First-principles data

| Formula | Symmetry | Method | Result |
|---|---|---|---|
| BaSr2Au2 | P21/m | r²SCAN | stiffness coefficient c44 13.9 GPa; stiffness coefficient c55 10.7 GPa; stiffness coefficient c66 18.7 GPa; stiffness coefficient c15 -2.6 GPa; stiffness coefficient c25 1.7 GPa; stiffness coefficient c35 -4.6 GPa |
| trigonal AcH2At | No. 164 | r2SCAN+rVV10 shifted to the HSE06 gap | index of refraction at 589 nm for light polarized perpendicular to the c-axis 2.38; RI at 589 nm (along c) 2.40 |